r²SCAN+rVV10 run on Ca₉Sb₄As₂O₂ [I4/m, #87] finished: magnetic moment = 0.0 μB per atom
DFT-PBE run on MnFe₆PtN₂ [P4/mmm, #123] finished: density = 9.04 g/cm³, energy above competing phases = 20 meV/atom, cohesive energy = 5.08 eV/atom, states at Fermi level = 0.64 per eV per atom
DFT-r2SCAN run on Li₃Co₅Fe₂Se₁₀ [P4̄m2, #115] finished: strain at the best match to Fe(001) that keeps its symmetry = 4.1 %, smallest cell that fits Fe(001) within 2% = 74 Å², strain at the best simple match to Fe(001) = 4.1 %
r²SCAN+U+rVV10 run on MnCl [Cmcm, #63] finished: volume = 21 Å³ per atom
DFT-r2SCAN run on B2 LuIr [Pm-3m] finished: density = 16.43 g/cm³, energy above competing phases = -99 meV/atom, cohesive energy = 6.74 eV/atom, states at Fermi level = 0.31 per eV per atom
DFT-r2SCAN run on Th₂CBr [P6₃/mmc, #194] finished: magnetic moment = 0.0 μB per atom
DFT-r2SCAN run on cobalt pentlandite (Co₉S₈) (remark: the magnetic order is undecided) finished: magnetic moment = 0.0 μB per atom
DFT-r2SCAN run on SrSi(BO₃)₂ [I4̄2d, #122] finished: density = 3.24 g/cm³, energy above competing phases = 89 meV/atom, cohesive energy = 6.48 eV/atom
r²SCAN+U run on Fe3CrO6 [R32] finished: formation energy = -1.9 eV per atom
PBE force theorem, mean field run on Mn₅Ni₈Cu₃Ga₄ [I4mm, #107], transition: Curie finished: mean-field Curie temperature by the force theorem = 723 K
DFT-r2SCAN run on L21 Co₂MnGe finished: density = 8.87 g/cm³, energy above competing phases = -44 meV/atom, cohesive energy = 4.41 eV/atom, states at Fermi level = 0.31 per eV per atom
DFT-r2SCAN run on Cr₄O [C222, #21] finished: formation energy = -0.6 eV per atom